[PBEsol] Li-Pb compound Li2Pb in Fm-3m: lowest zone-centre optic mode frequency (negative when imaginary) = 261.1 1/cm
[EAM (force field)] Au-Cu-Al compound AuCuAl2 in P-3m1: lowest zone-centre optic mode frequency (negative when imaginary) = 100.3 1/cm